DFT results

With r2SCAN+rVV10, we obtain for the perovskite modification of SrTiO3 (biaxially strained (001) film, ε = -3%, space group I4cm, pseudo-cubic frame with a ≤ b) (remark: not checked against measurements; the cell is polar, so this may be a frozen ferroelectric's response; omits the quantum motion that keeps real SrTiO3 non-polar) an ionic polarization from formal charges of 20.6 μC/cm².